Compound & Space group & Case & Theory & Remark & Result \\
\hline
ordered Ge$_{0.75}$Si$_{0.25}$C & P$\bar{6}$m2 & - & r2SCAN+rVV10 & - & formation energy per atom 0.66 eV atom⁻¹ \\
ScAgZnAl & F-43m & +2% biaxial strain in the (001) plane & HSE & - & cell volume per atom 17.4 Å³ per atom \\
Y$_4$In$_2$O & I4/mmm & - & MACE-MPA-0 (machine-learned potential) & - & VRH shear modulus G 29.56 GPa; modulus of elasticity (Hill average) 75.89 GPa; C$_{11}$ 113.4 GPa; C$_{12}$ 45.64 GPa; C$_{13}$ 33.75 GPa; C$_{33}$ 82.64 GPa \\
Cu$_2$ZrBi$_2$ & P$\bar{3}$m1 & - & GGA-PBEsol & - & bulk modulus B$_0$ 46 GPa \\
K$_2$ThSnS$_4$ & P2/m & - & OFR2 & - & cell volume per atom 27.2 Å³ per atom \\
CaPd2Sn & P4/mmm & - & PET-OMat-S (machine-learned potential) & without LO-TO splitting & top zone-centre optical mode 212 cm⁻¹ \\
YLaSi2 & Amm2 & - & r²SCAN & - & cell volume per atom 23.9 Å³ per atom \\
SrZnGaGe2 & I-4m2 & - & r²SCAN & - & bulk modulus B$_0$ 59 GPa \\
Na$_2$RuZnC$_6$N$_6$ & Fm$\bar{3}$m & - & MACE-MPA-0 (machine-learned potential) & - & bulk modulus B$_0$ 65 GPa \\
SrNbO$_2$ & R$\bar{3}$m & - & PBEsol+DMFT & - & maximum PM-phase persistent d-shell moment 0.380 μ_B; maximum equal-time d-shell moment 1.672 μ_B; quasiparticle mass renormalisation 1.415 \\
BeZn$_4$S$_5$ & I$\bar{4}$m2 & +1.2% biaxial strain in the (001) plane & r²SCAN & - & lattice strain perpendicular to the (001) planes -1.336 % \\
CaCu$_2$Zn$_2$B & P4/mmm & on the lattice of CaRu2Zn2B & HISS & - & calculated VBM–CBM gap 0.00 eV \\
B3 beryllium telluride & - & +1.12% shear strain between [110] and [001] & GFN1-xTB (tight binding) & - & strain energy 0.621 meV atom⁻¹; τ 0.839 GPa \\
Y6C3Se2S & C2/m & - & DFT-LDA & - & electronic DOS in a window of about ±0.4 eV centered on the Fermi energy 0.149 states/eV per atom \\
AgInGeSe$_4$ & I$\bar{4}$ & +1.5% uniaxial strain along [001] & GGA-PBEsol & - & strain energy 0.544 meV atom⁻¹; stress along the uniaxial loading direction (positive for tension) 0.464 GPa \\
CdPSeO$_2$ & C2/m & - & rVV10 & without LO-TO splitting & top zone-centre optical mode 999 cm⁻¹ \\